DFT results

With LDA, we obtain for Bi incorporated on the Ru sublattice in Sr2CaRuO6 (P2_1/c, No. 14) (1 in 4) a density of states within about 0.4 eV of the Fermi level of 0.408 states/eV per atom, a spin polarisation near the Fermi level of 34.25 %, a net spin moment of the cell of 4.185 μB and a largest spin moment on one atom of 0.818 μB.
Calculations on Sb incorporated on the Mo sublattice in TaMoS3Te (P2/m, No. 10) (1 in 4) with HISS yield a density of states within about 0.4 eV of the Fermi level of 0.240 states/eV per atom.
With r2SCAN, we obtain for Pt2In3 (P-3m1, No. 164) a density of states within about 0.4 eV of the Fermi level of 0.216 states/eV per atom.
Calculations on RuIn2 (P4/mmm, No. 123) with PBEsol yield a density of states within about 0.4 eV of the Fermi level of 0.478 states/eV per atom.
Calculations on Sr2Pt6BP (R-3m, No. 166) with r2SCAN yield a density of states within about 0.4 eV of the Fermi level of 0.348 states/eV per atom.
Calculations on a neutral Rh-site vacancy (next to 8 Al, 2 Co and 4 Rh) in RuRh3Co2Al6 (P4/mmm, No. 123) (48-atom cell) with r2SCAN+rVV10 yield a density of states within about 0.4 eV of the Fermi level of 0.319 states/eV per atom, a spin polarisation near the Fermi level of 16.72 %, a net spin moment of the cell of 3.197 μB and a largest spin moment on one atom of 0.645 μB.
With HSE06, we obtain for Pt3Cu2 (P-3m1, No. 164) a density of states within about 0.4 eV of the Fermi level of 0.483 states/eV per atom.
With MS-PBEl, we obtain for W2TiVO8 (Pmm2, No. 25) a density of states within about 0.4 eV of the Fermi level of 0.334 states/eV per atom, a spin polarisation near the Fermi level of 44.51 % and a largest spin moment on one atom of 2.231 μB.
Calculations on Ni5Cu7 (Pmm2, No. 25) with r2SCAN+rVV10 yield a density of states within about 0.4 eV of the Fermi level of 0.772 states/eV per atom, a spin polarisation near the Fermi level of -47.69 % and a largest spin moment on one atom of 0.660 μB.
With PBEsol, we obtain for Sr5CaZn6 (C2/m) a density of states within about 0.4 eV of the Fermi level of 0.687 states/eV per atom.
Calculations on LaZnAsN (P63mc) with r2SCAN yield a density of states within about 0.4 eV of the Fermi level of 0.789 states/eV per atom.
Calculations on VIr3 (P6_3/mmc, No. 194) with HSE06 yield a density of states within about 0.4 eV of the Fermi level of 0.320 states/eV per atom, a shear modulus (Hill average) of 216.2 GPa, a Young's modulus (Hill average) of 543.4 GPa, an elastic constant C11 of 693.4 GPa, an elastic constant C12 of 212.8 GPa and an elastic constant C13 of 197.9 GPa.